Calculated properties

GGA-PBE gives RbAgO (I4/mmm, tetragonal) (remark: doubtful) a hole effective mass m_h* harmonically averaged over directions of 3.697 m0.
r2SCAN+rVV10 gives ordered Ga0.625Al0.375Se (P3m1, trigonal) (ε_biax = +2% in the (0001) plane, all other strains zero) a hole effective mass m_h* harmonically averaged over directions of 0.409 m0.